First-principles data

Si-I, titanium in an interstitial position (Ti(i)), charge +2, spin 1, about C3v symmetry, nucleus: Si with 4 Si at 2.36 to 2.47 Å and 1 Ti at 2.74 Å, 2.74 Å from the atom with the most spin, mean of 3 alike
functional: r2SCAN on HSE06 geometries
remark: the isotropic part lacks core polarization
²⁹Si isotropic hyperfine coupling constant: 3.47 MHz
²⁹Si anisotropic HFCC A_aniso (A∥ = A_iso + 2A_aniso): -1.97 MHz